DFT results

Task: estimate the r²SCAN+rVV10 result for the reaction Zr* + 4 F* + 4 Zn(C2H5)2(g) → Zr vacancy + Zr(C2H5)4(g) + 4 ZnF(C2H5)(g) at a top Zr atom (originally bonded to 6 F) on β-ZrF4(-111) (1.80 nm² cell) (remark: this method missed its lab check on which materials etch).
Answer: total reaction energy per atom removed 7.76 eV